marcasite-type RuAs2 (Pnnm) / PBE / energy of formation: -0.4 eV/atom
ordered AlP<sub>0.5</sub>As<sub>0.25</sub>Sb<sub>0.25</sub> (Cm) / PBE / lattice constant a: 13.48 Å / lattice constant b: 4.056 Å / lattice constant c: 7.028 Å / density: 3.218 g/cm³ / mean distance to the nearest neighbour: 2.436 Å / β of the conventional cell: 100.0 °